DFT results

| compound | case | functional | remark | result |
|---|---|---|---|---|
| amorphous Ga-Zn oxide (Ga:Zn = 1:2) | O atom (bonded to 1 Ga and 3 Zn at 1.88 to 2.18 Å), defect-free, quenched sample 1 | DFT (r2SCAN) | such values missed their lab check; a learned potential made the glass | C_Q (e²qQ/h) of ¹⁷O -2.32 MHz; η (EFG) 0.54 |
| InGaZnO₄ (amorphous, low density, 5.53 g/cm³) | O atom (bonded to 1 In and 2 Ga; 2.77 Å from the defect) at an O vacancy (charge +2; the missing O was bonded to 1 In, 2 Ga and 1 Zn; nearest metals Ga at 2.1 Å, Ga at 2.2 Å, In at 2.5 Å, Zn at 2.8 Å and Ga at 3.7 Å) | HSE06 on r²SCAN geometries | such values missed their lab check; a learned potential made the glass | C_Q (e²qQ/h) of ¹⁷O 5.61 MHz |
| amorphous-phase In₂O₃ | O atom (bonded to 3 In at 2.08 to 2.16 Å), quenched sample no. 1, free of defects | HSE06 on r²SCAN geometries | such values missed their lab check; a learned potential made the glass | C_Q (e²qQ/h) of ¹⁷O 4.22 MHz |
| amorphous In-Zn oxide (In:Zn = 1:2) | O atom (bonded to 4 Zn at 1.96 to 2.05 Å), defect-free, quenched sample 1 | LAK on r²SCAN geometries | such values missed their lab check; a learned potential made the glass | C_Q (e²qQ/h) of ¹⁷O 1.79 MHz |
| amorphous mixed oxide of indium, gallium and zinc in the atomic proportions 2:1:2 | O atom (bonded to 3 In and 1 Zn; 3.12 Å from the defect) at interstitial H (charge -1; as a hydroxyl; nearest metals In at 2.6 Å, In at 2.6 Å, Zn at 2.7 Å, Zn at 2.8 Å and Zn at 3.0 Å) | HSE06 on r²SCAN geometries | such values missed their lab check; a learned potential made the glass; it may ionize in a larger cell; metals trap two of the electrons, and in HSE06 such forms are almost never as stable as charge +1; includes a lasting rearrangement of the glass | C_Q (e²qQ/h) of ¹⁷O 3.42 MHz |
| amorphous mixed oxide of indium, gallium and zinc in the atomic proportions 5:1:3 | O atom (bonded to 2 In and 2 Zn; 2.91 Å from the defect) at an O vacancy holding one H (charge +1; as H on metal; the missing O was bonded to 3 In and 1 Zn; nearest metals In at 2.0 Å, In at 2.4 Å, In at 2.5 Å, Zn at 2.9 Å and In at 3.4 Å) | DFT (r2SCAN) | such values missed their lab check; a learned potential made the glass; the structure isn't a minimum in HSE06 | C_Q (e²qQ/h) of ¹⁷O 2.66 MHz; η (EFG) 0.05 |
| amorphous mixed oxide of indium, gallium and zinc in the atomic proportions 1:3:6 | O atom (bonded to 1 Ga and 3 Zn; 3.15 Å from the defect) at interstitial H (charge -1; as a hydroxyl; nearest metals Zn at 2.5 Å, Zn at 2.5 Å, Zn at 2.6 Å, Zn at 2.8 Å and Zn at 3.0 Å) | LAK on r²SCAN geometries | such values missed their lab check; a learned potential made the glass; it may ionize in a larger cell; metals trap two of the electrons, and in HSE06 such forms are almost never as stable as charge +1; the sign means little, as η is near 1 | C_Q (e²qQ/h) of ¹⁷O 2.57 MHz |
| amorphous In-Ga-Zn oxide (In:Ga:Zn = 2:2:1) | O atom (bonded to 1 In and 2 Ga; to 1 In and 3 Ga without the defect; 3.03 Å from the defect) at interstitial H (charge -1; as a hydroxyl; nearest metals In at 2.6 Å, Ga at 2.7 Å, In at 2.8 Å, In at 2.9 Å and In at 2.9 Å) | LAK on r²SCAN geometries | such values missed their lab check; a learned potential made the glass; the structure isn't a minimum in HSE06; metals trap two of the electrons, and in HSE06 such forms are almost never as stable as charge +1; includes a lasting rearrangement of the glass | C_Q (e²qQ/h) of ¹⁷O 3.57 MHz |
| amorphous Ga-Zn oxide (Ga:Zn = 5:1) | O atom (bonded to 2 Ga and 1 Zn at 1.81 to 1.94 Å) (the higher in coupling of 2 such), defect-free, quenched sample 1 | LAK on r²SCAN geometries | such values missed their lab check; a learned potential made the glass | C_Q (e²qQ/h) of ¹⁷O 5.07 MHz |
| non-crystalline In-Zn oxide of metal composition In:Zn = 2:1 | O atom (bonded to 2 In and 1 Zn; 3.84 Å from the defect) at an O vacancy (charge 0; the missing O was bonded to 3 In; nearest metals In at 1.4 Å, In at 2.1 Å, In at 2.4 Å, In at 3.3 Å and In at 3.3 Å) | HSE06 on r²SCAN geometries | such values missed their lab check; a learned potential made the glass | C_Q (e²qQ/h) of ¹⁷O 4.97 MHz |
| amorphous mixed oxide of indium, gallium and zinc in the atomic proportions 1:1:2 | O atom (bonded to 3 In and 1 Zn at 2.06 to 2.19 Å), quenched sample no. 3, free of defects | LAK on r²SCAN geometries | such values missed their lab check; a learned potential made the glass | C_Q (e²qQ/h) of ¹⁷O 1.18 MHz |
| amorphous mixed oxide of indium, gallium and zinc in the atomic proportions 3:1:2 | O atom (bonded to 2 In, 1 Ga and 1 Zn at 1.92 to 2.12 Å), quenched sample no. 7, free of defects | LAK on r²SCAN geometries | such values missed their lab check; a learned potential made the glass | C_Q (e²qQ/h) of ¹⁷O -1.04 MHz |
| non-crystalline In-Ga oxide of metal composition In:Ga = 1:5 | O atom (bonded to 2 In and 1 Ga at 1.84 to 2.11 Å), quenched sample no. 1, free of defects | r²SCAN with semicore states | such values missed their lab check; a learned potential made the glass | C_Q (e²qQ/h) of ¹⁷O 5.76 MHz |
| amorphous mixed oxide of indium, gallium and zinc in the atomic proportions 10:1:1 | O atom (bonded to 4 In; to 3 In without the defect; 3.73 Å from the defect) at an O vacancy (charge 0; the missing O was bonded to 3 In; nearest metals In at 1.8 Å, In at 1.8 Å, In at 3.0 Å, In at 3.2 Å and In at 3.5 Å) | LAK on r²SCAN geometries | such values missed their lab check; a learned potential made the glass | C_Q (e²qQ/h) of ¹⁷O -2.18 MHz |
| amorphous mixed oxide of indium, gallium and zinc in the atomic proportions 1:2:1 | O atom (bonded to 1 In, 1 Ga and 1 Zn; 2.58 Å from the defect) at interstitial H (charge -1; as H on metal; nearest metals Ga at 1.5 Å, Ga at 2.7 Å, In at 2.8 Å, Ga at 3.0 Å and Ga at 3.0 Å) | HSE06 on r²SCAN geometries | such values missed their lab check; a learned potential made the glass; usually not the lowest form at this charge; includes a lasting rearrangement of the glass | C_Q (e²qQ/h) of ¹⁷O 5.88 MHz |
| non-crystalline In-Zn oxide of metal composition In:Zn = 1:3 | O atom (bonded to 1 In and 3 Zn; 3.13 Å from the defect) at an O vacancy (charge 0; the missing O was bonded to 2 In and 2 Zn; nearest metals Zn at 1.6 Å, Zn at 1.8 Å, In at 1.9 Å, In at 2.8 Å and Zn at 2.9 Å) | DFT (r2SCAN) | such values missed their lab check; a learned potential made the glass | C_Q (e²qQ/h) of ¹⁷O 3.55 MHz; η (EFG) 0.08 |
| amorphous mixed oxide of indium, gallium and zinc in the atomic proportions 2:1:3 | O atom (bonded to 1 In and 3 Zn; 3.36 Å from the defect) at interstitial H (charge +1; as a hydroxyl; nearest metals In at 2.3 Å, Zn at 2.5 Å, In at 2.6 Å, Zn at 3.0 Å and In at 3.1 Å) | LAK on r²SCAN geometries | such values missed their lab check; a learned potential made the glass | C_Q (e²qQ/h) of ¹⁷O 1.79 MHz |
| amorphous mixed oxide of indium, gallium and zinc in the atomic proportions 2:1:1 | O atom (bonded to 3 In; 3.00 Å from the defect) at an O vacancy (charge +2; the missing O was bonded to 1 In and 2 Ga; nearest metals In at 2.0 Å, Ga at 2.6 Å, Ga at 2.7 Å, Zn at 3.1 Å and Zn at 3.3 Å) | LAK on r²SCAN geometries | such values missed their lab check; a learned potential made the glass | C_Q (e²qQ/h) of ¹⁷O 5.43 MHz |
| amorphous In-Zn oxide (In:Zn = 1:1) | O atom (bonded to 2 In and 2 Zn at 2.06 to 2.41 Å), defect-free, quenched sample 1 | r²SCAN with semicore states | such values missed their lab check; a learned potential made the glass | C_Q (e²qQ/h) of ¹⁷O -1.40 MHz |
| non-crystalline In-Ga oxide of metal composition In:Ga = 3:1 | O atom (bonded to 3 In and 1 Ga; 3.76 Å from the defect) at an O vacancy (charge 0; the missing O was bonded to 4 In; nearest metals In at 1.9 Å, In at 2.1 Å, In at 2.3 Å, In at 3.0 Å and Ga at 3.2 Å) | HSE06 on r²SCAN geometries | such values missed their lab check; a learned potential made the glass; it may ionize in a larger cell | C_Q (e²qQ/h) of ¹⁷O 2.47 MHz |
| amorphous Ga-Zn oxide (Ga:Zn = 2:1) | O atom (bonded to 3 Ga; 2.96 Å from the defect) at interstitial H (charge -1; as a hydroxyl; nearest metals Ga at 2.5 Å, Ga at 2.5 Å, Zn at 2.6 Å, Zn at 2.7 Å and Ga at 3.1 Å) | LAK on r²SCAN geometries | such values missed their lab check; a learned potential made the glass; metals trap two of the electrons, and in HSE06 such forms are almost never as stable as charge +1; includes a lasting rearrangement of the glass | C_Q (e²qQ/h) of ¹⁷O 5.96 MHz |
| amorphous In-Ga-Zn oxide (In:Ga:Zn = 4:2:3) | O atom (bonded to 1 In, 1 Ga and 2 Zn at 1.91 to 2.33 Å), defect-free, quenched sample 4 | LAK on r²SCAN geometries | such values missed their lab check; a learned potential made the glass; the sign means little, as η is near 1 | C_Q (e²qQ/h) of ¹⁷O -2.21 MHz |
| amorphous In-Zn oxide (In:Zn = 5:1) | O atom (bonded to 4 In; 3.63 Å from the defect) at interstitial H (charge -1; as H on metal; nearest metals In at 2.0 Å, In at 2.0 Å, In at 2.7 Å, In at 3.1 Å and In at 3.2 Å) | LAK on r²SCAN geometries | such values missed their lab check; a learned potential made the glass; usually not the lowest form at this charge; includes a lasting rearrangement of the glass | C_Q (e²qQ/h) of ¹⁷O -1.29 MHz |
| amorphous-phase Ga₂O₃ | O atom (bonded to 3 Ga; 3.22 Å from the defect) at an O vacancy holding one H (charge -1; as H on metal; the missing O was bonded to 3 Ga; nearest metals Ga at 1.6 Å, Ga at 1.9 Å, Ga at 2.4 Å, Ga at 3.2 Å and Ga at 3.5 Å) | LAK on r²SCAN geometries | such values missed their lab check; a learned potential made the glass; metals trap two of the electrons, and in HSE06 such forms are almost never as stable as charge +1 | C_Q (e²qQ/h) of ¹⁷O 2.93 MHz |
| non-crystalline Ga-Zn oxide of metal composition Ga:Zn = 1:1 | O atom (bonded to 1 Ga and 3 Zn; 2.97 Å from the defect) at an O vacancy holding one H (charge +1; as H on metal; the missing O was bonded to 1 Ga and 3 Zn; nearest metals Zn at 1.7 Å, Zn at 1.8 Å, Zn at 2.6 Å, Ga at 3.2 Å and Ga at 3.2 Å) | DFT (r2SCAN) | such values missed their lab check; a learned potential made the glass; includes a lasting rearrangement of the glass | C_Q (e²qQ/h) of ¹⁷O 1.70 MHz; η (EFG) 0.42 |
| amorphous In-Ga-Zn oxide (In:Ga:Zn = 3:2:1) | O atom (bonded to 2 In, 1 Ga and 1 Zn at 2.05 to 2.26 Å), defect-free, quenched sample 1 | r²SCAN with semicore states | such values missed their lab check; a learned potential made the glass | C_Q (e²qQ/h) of ¹⁷O -2.63 MHz |